DFT results

Crystal  Space group  System  Theory  Energy of formation [eV/atom]
ZrNi4Sn  F-43m  -  r2SCAN  -0.36
KNaPtTe2  Pmmn  -  r²SCAN+rVV10  -0.84
BeAlVO4  C2/m  -  PBE  -2.54
SrAgBi  P6_3/mmc  -  r2SCAN  -0.72
AgNiPdF5  Pm  -  r²SCAN+U  -1.61
CoMn2F6  C2/m  -  r²SCAN+U  -2.73
Th2AlAs  Pmmn  no spin  r2SCAN  -0.96
CsNa2BP2  Cm  -  r²SCAN+rVV10  -0.47
Cs3Co2O5  C2/m  -  r²SCAN+U  -1.40
TlCoF4  P4/mbm  -  r²SCAN+U  -2.13
Ho5O5Br3Cl2  C2/m  -  r²SCAN+rVV10  -3.40
HgBO2  P-1  -  r²SCAN+rVV10  -1.71
VIrSi  Pnma  -  r2SCAN  -0.80
U5O13  Pbcm  -  r²SCAN+U  -3.42
Rb2BeCl4  P2_1/m  -  PBE  -1.84
LuHBr  R-3m  -  r²SCAN+rVV10  -1.36